[DFT-PBEsol] EuRh2 intermetallic (space group Fd-3m, no. 227), biaxial ε_∥ = -3.6%, (001) plane: crystallographic density D_x = 11.57 g/cm^3, nearest-neighbor distance averaged over all atoms = 2.714 angstrom, minimum distance from Eu to its nearest neighbors = 3.024 angstrom, largest Eu–ligand distance in the first coordination shell = 3.223 angstrom, relative change in the (001) interplanar spacing = 4.463 %
[DFT-r2SCAN] Ag8CuSn3 intermetallic (space group P3m1, no. 156): crystallographic density D_x = 9.119 g/cm^3, nearest-neighbor distance averaged over all atoms = 2.862 angstrom, unit-cell parameter a = 3.058 angstrom, cell length c = 28.85 angstrom, average Sn-site bond length (first coordination sphere) = 3.059 angstrom
[DFT-r2SCAN] hafnium niobium molybdenum arsenide (HfNb2MoAs4) (space group Pmm2, no. 25): crystallographic density D_x = 8.924 g/cm^3, nearest-neighbor distance averaged over all atoms = 2.615 angstrom, unit-cell parameter a = 3.450 angstrom, b-axis length = 3.452 angstrom, cell length c = 11.88 angstrom, average Hf-site bond length (6 nearest neighbors) = 2.673 angstrom
[DFT-r2SCAN] LuNiC2 (space group P4/nmm): crystallographic density D_x = 9.849 g/cm^3, nearest-neighbor distance averaged over all atoms = 1.792 angstrom, unit-cell parameter a = 3.438 angstrom, cell length c = 7.350 angstrom, average Lu-site bond length (5 nearest neighbors) = 2.409 angstrom
[DFT-PBEsol] Pd6InSn2 intermetallic (space group C2/m, no. 12): crystallographic density D_x = 11.08 g/cm^3, nearest-neighbor distance averaged over all atoms = 2.687 angstrom, unit-cell parameter a = 8.651 angstrom, b-axis length = 4.703 angstrom, cell length c = 7.360 angstrom, β (conventional cell) = 97.48 deg
[HSE06+D3] C20F18 (space group C2, no. 5): crystallographic density D_x = 2.188 g/cm^3, nearest-neighbor distance averaged over all atoms = 1.341 angstrom, unit-cell parameter a = 14.04 angstrom, b-axis length = 5.103 angstrom, cell length c = 13.68 angstrom, β (conventional cell) = 115.7 deg
[DFT-r2SCAN] Al3NO7 (space group R3m, no. 160): crystallographic density D_x = 3.051 g/cm^3, nearest-neighbor distance averaged over all atoms = 1.594 angstrom, unit-cell parameter a = 7.557 angstrom, cell length c = 6.832 angstrom, average N-site bond length (4 nearest neighbors) = 1.551 angstrom
[DFT-r2SCAN] lead cadmium telluride (PbCdTe2) (space group C2/m, no. 12): crystallographic density D_x = 7.597 g/cm^3, nearest-neighbor distance averaged over all atoms = 3.053 angstrom, unit-cell parameter a = 7.704 angstrom, b-axis length = 13.43 angstrom, cell length c = 7.686 angstrom, β (conventional cell) = 108.5 deg
[DFT-PBEsol] europium iridium antimonide (EuIr2Sb2) (space group I4/mmm, no. 139): crystallographic density D_x = 11.85 g/cm^3, nearest-neighbor distance averaged over all atoms = 2.749 angstrom, unit-cell parameter a = 4.172 angstrom, cell length c = 12.55 angstrom, average Ir-site bond length (4 nearest neighbors) = 2.599 angstrom
[DFT-PBEsol] americium(III) iodide (AmI3) (space group P63/m, no. 176): crystallographic density D_x = 7.166 g/cm^3, nearest-neighbor distance averaged over all atoms = 3.165 angstrom, unit-cell parameter a = 8.785 angstrom, cell length c = 4.325 angstrom, average I-site bond length (11 nearest neighbors) = 3.677 angstrom [experiment: AmI3 (orthorhombic, Cmcm): density = 6.9 g/cm³ (298 K)]
[DFT-r2SCAN] vanadium tantalum germanide (VTaGe) (space group I4/mmm, no. 139): crystallographic density D_x = 10.44 g/cm^3, nearest-neighbor distance averaged over all atoms = 2.555 angstrom, unit-cell parameter a = 3.774 angstrom, cell length c = 13.60 angstrom, average V-site bond length (5 nearest neighbors) = 2.644 angstrom
[r2SCAN+rVV10] Zr2ReS2Se4 (space group P3m1, no. 156): crystallographic density D_x = 5.864 g/cm^3, nearest-neighbor distance averaged over all atoms = 2.599 angstrom, unit-cell parameter a = 3.534 angstrom, cell length c = 19.61 angstrom, average Zr-site bond length (6 nearest neighbors) = 2.669 angstrom
[DFT-r2SCAN] Ti5Pt4Al (space group P4/mmm): crystallographic density D_x = 11.05 g/cm^3, nearest-neighbor distance averaged over all atoms = 2.722 angstrom, unit-cell parameter a = 3.374 angstrom, cell length c = 13.82 angstrom, average Pt-site bond length (8 nearest neighbors) = 2.747 angstrom
[DFT-r2SCAN] Pd2Ni2SbAs (space group P4mm, no. 99): crystallographic density D_x = 9.574 g/cm^3, nearest-neighbor distance averaged over all atoms = 2.474 angstrom, unit-cell parameter a = 3.857 angstrom, cell length c = 6.142 angstrom, average Ni-site bond length (12 nearest neighbors) = 2.666 angstrom
[DFT-HSE06] PbHg2S3 (space group P3m1): crystallographic density D_x = 6.717 g/cm^3, nearest-neighbor distance averaged over all atoms = 2.608 angstrom, unit-cell parameter a = 4.229 angstrom, cell length c = 11.25 angstrom, average Hg-site bond length (4 nearest neighbors) = 2.579 angstrom
[r2SCAN+rVV10] platinum tungsten telluride (PtWTe4) (space group R-3m, no. 166): crystallographic density D_x = 9.056 g/cm^3, nearest-neighbor distance averaged over all atoms = 2.713 angstrom, unit-cell parameter a = 3.790 angstrom, cell length c = 39.32 angstrom, average Te-site bond length (3 nearest neighbors) = 2.713 angstrom